DFT results

OH-terminated 4H-SiC(0001), one OH per outermost Si atom, ordered monolayer of the silanetriol C12H25F3O3Si (O-H* + R-Si(OH)3 → O-Si(OH)2R* + H2O, R = 12,12,12-trifluorododecyl); rev-vdW-DF2 (remark: not checked against measurements; on the hexagonally stacked one of this polytype's two terraces; the silanes aren't cross-linked; a small difference, which magnifies errors); reaction energy ΔEr per molecule inserted into the monolayer (from 3.49 to 4.07 molecules/nm², negative if downhill): -0.9 eV; reaction energy ΔEr per molecule inserted into the monolayer (from 4.07 to 4.88 molecules/nm², negative if downhill): 2.7 eV
clean wurtzite ZnO(101̄0), ordered monolayer of the carboxylic acid C13H10O2 (R-COOH → RCOO* + H*, R = biphenyl-4-yl, H* on a surface anion); rev-vdW-DF2 (remark: not checked against measurements; a small difference, which magnifies errors); reaction energy ΔEr per molecule inserted into the monolayer (from 2.39 to 2.98 molecules/nm², negative if downhill): -3.2 eV; reaction energy ΔEr per molecule inserted into the monolayer (from 2.98 to 3.98 molecules/nm², negative if downhill): -1.9 eV
bare AlN(101̄0) surface, ordered monolayer of the phosphonic acid C12H27O3P (R-PO(OH)2 → RPO3H* + H*, R = dodecyl, H* on a surface anion); optB88-vdW on rev-vdW-DF2 geometries (remark: not checked against measurements; a small difference, which magnifies errors; at one density or more, protons moved, so the layer isn't quite the equation's product; at one density or more, the molecules pull a cation off the surface, and may etch it); reaction energy ΔEr per molecule inserted into the monolayer (from 3.24 to 4.32 molecules/nm², negative if downhill): -4.6 eV
(111) face of bare aluminum, ordered monolayer of the carboxylic acid C7H6O2 (R-COOH → RCOO* + ½ H2, R = phenyl); optB88-vdW on rev-vdW-DF2 geometries (remark: not checked against measurements; a thicker slab binds a little more weakly; a small difference, which magnifies errors); reaction energy ΔEr per molecule inserted into the monolayer (from 3.63 to 4.15 molecules/nm², negative if downhill): -3.0 eV; reaction energy ΔEr per molecule inserted into the monolayer (from 4.15 to 4.84 molecules/nm², negative if downhill): -2.5 eV
(111) face of bare iridium, ordered monolayer of the thiol C6HF5S (R-SH → RS* + ½ H2, R = pentafluorophenyl); optB88-vdW on rev-vdW-DF2 geometries (remark: not checked against measurements; a thicker slab probably binds a little more strongly; a small difference, which magnifies errors; at one density or more, a ring has leant over, and binds through its carbons); reaction energy ΔEr per molecule inserted into the monolayer (from 2.62 to 3.14 molecules/nm², negative if downhill): -1.4 eV; reaction energy ΔEr per molecule inserted into the monolayer (from 3.14 to 3.93 molecules/nm², negative if downhill): -1.6 eV
(111) face of bare silver, ordered monolayer of C6H6O (R-OH → RO* + ½ H2, R = phenyl); optB88-vdW on rev-vdW-DF2 geometries (remark: not checked against measurements; a small difference, which magnifies errors); reaction energy ΔEr per molecule inserted into the monolayer (from 3.47 to 3.97 molecules/nm², negative if downhill): -0.9 eV; reaction energy ΔEr per molecule inserted into the monolayer (from 3.97 to 4.63 molecules/nm², negative if downhill): -0.7 eV
pristine (110) surface of rutile TiO₂, ordered monolayer of the phosphonic acid C12H24F3O3P (R-PO(OH)2 → RPO3H* + H*, R = 12,12,12-trifluorododecyl, H* on a surface anion); BEEF-vdW on rev-vdW-DF2 geometries (remark: not checked against measurements; sensitive to the slab's thickness; a small difference, which magnifies errors; at one density or more, protons moved, so the layer isn't quite the equation's product); reaction energy ΔEr per molecule inserted into the monolayer (from 2.61 to 3.49 molecules/nm², negative if downhill): -1.8 eV
bare RuAl(110) surface, ordered monolayer of the carboxylic acid C7HF5O2 (R-COOH → RCOO* + ½ H2, R = pentafluorophenyl); rev-vdW-DF2 (remark: not checked against measurements; r2SCAN+rVV10's magnetism here may be an artefact; a small difference, which magnifies errors); reaction energy ΔEr per molecule inserted into the monolayer (from 2.66 to 3.19 molecules/nm², negative if downhill): -2.3 eV; reaction energy ΔEr per molecule inserted into the monolayer (from 3.19 to 3.99 molecules/nm², negative if downhill): -2.0 eV
bare Pt(111), ordered monolayer of the sulfonic acid C10H5F17O3S (R-SO3H → RSO3* + ½ H2, R = 1H,1H,2H,2H-perfluorodecyl); r2SCAN+rVV10 on rev-vdW-DF2 geometries (remark: not checked against measurements; a small difference, which magnifies errors); reaction energy ΔEr per molecule inserted into the monolayer (from 2.50 to 3.00 molecules/nm², negative if downhill): -2.2 eV
pristine (110) surface of rutile SnO₂, ordered monolayer of the amine C10H6F17N (R-NH2 → RNH2*, R = 1H,1H,2H,2H-perfluorodecyl); optB88-vdW on rev-vdW-DF2 geometries (remark: not checked against measurements; sensitive to the slab's thickness; a small difference, which magnifies errors); reaction energy ΔEr per molecule inserted into the monolayer (from 1.86 to 2.33 molecules/nm², negative if downhill): -3.6 eV; reaction energy ΔEr per molecule inserted into the monolayer (from 2.33 to 3.11 molecules/nm², negative if downhill): -2.4 eV
bare GaN(101̄0) surface, ordered monolayer of the thiol C6H6S (R-SH → RS* + H*, R = phenyl, H* on a surface anion); r2SCAN+rVV10 on rev-vdW-DF2 geometries (remark: not checked against measurements; a small difference, which magnifies errors); reaction energy ΔEr per molecule inserted into the monolayer (from 2.43 to 3.04 molecules/nm², negative if downhill): -2.3 eV; reaction energy ΔEr per molecule inserted into the monolayer (from 3.04 to 4.06 molecules/nm², negative if downhill): -2.9 eV
(100) face of bare copper, ordered monolayer of the thiol C6H5F9S (R-SH → RS* + ½ H2, R = 1H,1H,2H,2H-perfluorohexyl); r2SCAN+rVV10 on rev-vdW-DF2 geometries (remark: not checked against measurements; without the metal adatoms that real thiolates bind; a small difference, which magnifies errors); reaction energy ΔEr per molecule inserted into the monolayer (from 2.25 to 2.63 molecules/nm², negative if downhill): -2.1 eV; reaction energy ΔEr per molecule inserted into the monolayer (from 2.63 to 3.16 molecules/nm², negative if downhill): -2.0 eV
β-Si₃N₄(0001) terminated with 6.0 OH nm⁻² and 6.0 NH nm⁻², ordered monolayer of the silanetriol C7H10O3Si (O-H* + R-Si(OH)3 → O-Si(OH)2R* + H2O, R = benzyl); BEEF-vdW on rev-vdW-DF2 geometries (remark: not checked against measurements; the silanes aren't cross-linked; the uncoated surface has a lower, rebuilt form; a small difference, which magnifies errors); reaction energy ΔEr per molecule inserted into the monolayer (from 2.00 to 4.00 molecules/nm², negative if downhill): -0.1 eV
pristine Ta-terminated θ-TaN (0001) surface, ordered monolayer of the carboxylic acid C19H38O2 (R-COOH → RCOO* + ½ H2, R = octadecyl); r2SCAN+rVV10 on rev-vdW-DF2 geometries (remark: not checked against measurements; the uncoated surface has a lower, rebuilt form; a small difference, which magnifies errors; at one density or more, a carboxylate has bent over, and binds through its carbon too; at one density or more, a packing with broken molecules is lower, so the layer may not last); reaction energy ΔEr per molecule inserted into the monolayer (from 3.84 to 4.48 molecules/nm², negative if downhill): -4.1 eV
(111) face of bare gold, ordered monolayer of the carboxylic acid C11H5F17O2 (R-COOH → RCOO* + ½ H2, R = 1H,1H,2H,2H-perfluorodecyl); r2SCAN+rVV10 on rev-vdW-DF2 geometries (remark: not checked against measurements; without the herringbone reconstruction; a small difference, which magnifies errors); reaction energy ΔEr per molecule inserted into the monolayer (from 2.29 to 2.75 molecules/nm², negative if downhill): -0.7 eV; reaction energy ΔEr per molecule inserted into the monolayer (from 2.75 to 3.43 molecules/nm², negative if downhill): -1.1 eV
bare α-Al2O3(1-102), ordered monolayer of the sulfonic acid C8H18O3S (R-SO3H → RSO3* + H*, R = octyl, H* on a surface anion); r2SCAN+rVV10 on rev-vdW-DF2 geometries (remark: not checked against measurements; a small difference, which magnifies errors); reaction energy ΔEr per molecule inserted into the monolayer (from 2.74 to 4.11 molecules/nm², negative if downhill): -4.6 eV